Computed values

TiBr3, sheet / RPBE / maximum local spin moment: 1.137 μB
L12 Pd3Fe(111), film thickness 6.6 Å / GGA-PBEsol / maximum local spin moment: 3.284 μB
Co3Cu [Pm-3m], (111) surface, 8.2 Å film / GGA-PBEsol / maximum local spin moment: 1.792 μB
CrAsS4, two-dimensional crystal / LAK (remark: not the ground state) / maximum local spin moment: 2.977 μB
VOCl [Pmmn, No. 59] / r²SCAN+D3(BJ) / maximum local spin moment: 1.876 μB; vs measured: ordered moment 1.48 μB (orthorhombic, for V, 4 K)
FeNiCr2O8, two-dimensional crystal / GGA-PBEsol (remark: doubtful) / maximum local spin moment: 1.947 μB
ordered Zr0.25Ti0.75O2 [Pm, No. 6], neutral titanium vacancy (site 2 of 3), 24-atom host supercell / PBEsol+U (remark: doubtful: differences from other cells or methods may come from unequal k-meshes, smearings or other settings) / maximum local spin moment: 0.847 μB
V2ClF2Br3, sheet / GGA-PBE / maximum local spin moment: 1.573 μB